Calculated properties

B3LYP-D4/C-PCM with no outer waters run on aqueous [TiCl(OH)(H2O)4]⁺, octahedral, doublet finished: bond length from Ti to Cl = 2.406 Å, bond length from Ti to hydroxide = 1.833 Å, shortest bond length from Ti to water = 2.133 Å, longest bond length from Ti to water = 2.243 Å